Crystal & Symmetry & Method & Result \\
\hline
Cu$_2$MoSe$_4$ & I$\bar{4}$2m & r2SCAN+rVV10 & E$_f$ -0.39 eV per atom \\
α-Dy$_2$Si$_2$O$_7$ & - & r2SCAN shifted to the HSE06 gap & principal index of refraction at λ = 589 nm with vibration direction 34° from c 1.78; 589 nm refractive index along an indicatrix axis inclined at 18° to b 1.79; refractive index at 589 nm in a direction 38° from the a axis 1.81 \\